CHA-framework SiO₂ (0 Ge, Cu sited at Ga) | PBE-D4 | binding of N2: 88.8 kJ/mol | binding of CO2: 41.4 kJ/mol | density: 1.68 g/cm³ | largest sphere that passes: 3.3 Å